Calculated properties

[r2SCAN] GeSb2Te4 in Pbam, sheet, 2 layers: IP = 4.35 eV
[HSE06] Nb6RuAu in Pm-3, neutral Nb vacancy, 32-atom cell: electronic DOS in a window of about ±0.4 eV centered on the Fermi energy = 0.608 states/eV per atom